First-principles data

GGA-PBE run on Mg3CuCl8, sheet finished: calculated bandgap = 0.00 eV
optB88-vdW run on Zn2GeGa5 (P3m1) finished: calculated bandgap = 0.00 eV
GGA-PBEsol run on HfZr2Ta5Si4 (Cmm2, orthorhombic) finished: calculated bandgap = 0.00 eV
GGA-PBEsol run on SnGe (Imm2), +3.6% uniaxial strain along [010] finished: calculated bandgap = 0.00 eV